Compound & Symmetry & Theory & Result \\
\hline
GdNiIn & P$\bar{6}$2m & DFT (r2SCAN) & shear modulus G 37.6 GPa; E 99.0 GPa; lateral contraction ratio ν 0.32; ρ$_{calc}$ 8.98 g/cm^3; modulus of hydrostatic compression 89.8 GPa; A$_U$ 1.1 \\
PtAlIrO6 & P-31c & DFT (r2SCAN) & maximum ρλ over the transport axes 45.7 ×10⁻¹⁶ Ω m²; transport spin polarisation -100 % \\
Zr5Ga2Si2 & Cmce & DFT (r2SCAN) & average interband dielectric loss factor ε″ over the 800–2500 nm band 31 \\
Y$_4$GaTe$_2$S & P2/m & r2SCAN+rVV10 & color coordinate L* 62; CIELAB a* 2; b* (CIELAB color) 3; chroma C* 3 \\
Cs3RhCl6 & C2/m & r2SCAN+rVV10 & shear modulus G 5.7 GPa; E 15.6 GPa; lateral contraction ratio ν 0.37; ρ$_{calc}$ 3.62 g/cm^3; modulus of hydrostatic compression 19.8 GPa; A$_U$ 6.3 \\
Fr$_4$FeSbCl$_{12}$ & P4/mmm & r2SCAN+U+rVV10 & magnetic moment 0.00 μB/atom \\
Ti$_{12}$SnSb$_3$ & Pmmm & DFT (r2SCAN) & N(E$_F$) including spin-orbit coupling 0.85 per eV per atom \\
LiSn$_2$Br$_6$ & Pnnm & r2SCAN+rVV10 & ε$_2$ at 0.5 eV excluding the intraband (Drude) term 1.5; ε$_2$ at 0.75 eV excluding the intraband (Drude) term 2.3; ε$_2$ at 1 eV excluding the intraband (Drude) term 1.5; ε$_2$ at 1.25 eV excluding the intraband (Drude) term 0.61; ε$_2$ at 1.5 eV excluding the intraband (Drude) term 0.17; ε$_2$ at 2 eV excluding the intraband (Drude) term 0.55 \\
Zr$_3$Pd$_2$CuZn$_3$ & P$\bar{6}$2m & DFT (r2SCAN) & ΔH$_f$ -0.50 eV per atom \\
orthorhombic Dy$_2$TiO$_5$ & - & DFT (r2SCAN) & K$_0$ 152 GPa \\
RbZnAlAs$_2$ & Cmme & r2SCAN+rVV10 & m$_e$*[001] 0.23 m0; m$_e$* along a 0.24 m0; electron effective mass along the b axis 2.9 m0 \\
MgGa$_5$ & P$\bar{6}$2m & DFT (r2SCAN) & mean atoms-in-molecules (AIM) basin volume for Mg 6.6 Å³; mean atoms-in-molecules (AIM) basin volume for Ga 20.5 Å³ \\
Pt$_2$Zn$_3$ & C2/m & DFT (r2SCAN) & real part of the relative permittivity at 633 nm -3.8; imaginary permittivity ε″ at 633 nm 13 \\
V$_3$W$_3$Cr$_2$ & Immm & DFT (r2SCAN) & g(E$_F$) 0.57 per eV per atom \\
LiC5H3O4N2·H2O & P1 & r2SCAN+rVV10 & theoretical energy gap 3.24 eV \\
NiPa2O6 & Pnnm & hybrid DFT (HSE06) & theoretical minimum vertical gap between the valence and conduction bands 4.56 eV; bandgap calculated with spin–orbit coupling (SOC) 4.24 eV \\
MgZr$_5$Sn$_3$ & P6$_3$/mcm & DFT (r2SCAN) & net spin moment with SOC 0.52 μB per formula unit \\
Rb$_2$In$_2$As$_2$O & C2/m & r2SCAN+rVV10 & ΔH$_f$ -0.93 eV per atom \\
CoPt12In3 & P4/mmm & DFT (r2SCAN) & magnetic moment 0.22 μB/atom \\
Sc$_6$IrSe$_2$ & P$\bar{6}$2m & DFT (r2SCAN) & position of the reflectivity dip 440 nm; reflectance at the dip 35 % \\
Ca2CuGa6 & P-3m1 & DFT (r2SCAN) & Cu 3d electron count per atom (filled states) 9.7; occupied Cu 3d band centre relative to E$_F$ -3.34 eV; Ga 4s electron count per atom (filled states) 1.2; occupied Ga 4s band centre relative to E$_F$ -6.02 eV; Ga 4p electron count per atom (filled states) 2.3; occupied Ga 4p band centre relative to E$_F$ -3.21 eV \\
ZrTiNb & Pm & DFT (r2SCAN) & atomic volume 19.5 Å3/atom \\
BaCaAu$_2$Al$_2$ & P$\bar{3}$m1 & DFT (r2SCAN) & V$_{zz}$(Ba) -11.2 ×10²¹ V/m²; EFG asymmetry parameter η at the Ba site 0.00; modulus of the barium nuclear quadrupole coupling e²Qq/h 63.8 MHz; highest Ba NQR frequency 31.9 MHz; V$_{zz}$(Ca) 0.75 ×10²¹ V/m²; EFG asymmetry parameter η at the Ca site 0.00 \\
YZrRu$_2$ & P4/mmm & DFT (r2SCAN) & Y 4d partial density of states at the Fermi level per eV per Y atom 0.22; Zr 4d partial density of states at the Fermi level per eV per Zr atom 0.29; Ru 4d partial density of states at the Fermi level per eV per Ru atom 0.30 \\